Computed values

| formula | space group | method | result |
|---|---|---|---|
| RbAgAu2Se2 | C2/m | LDA | hole effective mass (harmonic mean over directions) 0.342 mₑ |
| Cu2SiO3 | Cmc2_1 | PBEsol | hole effective mass (harmonic mean over directions) 1.333 mₑ; shear modulus (VRH average) 16.56 GPa; Hill Young's modulus E_H 42.44 GPa; VRH Poisson's ratio 0.282; longitudinal acoustic velocity (polycrystalline average) 3.549 km s⁻¹ |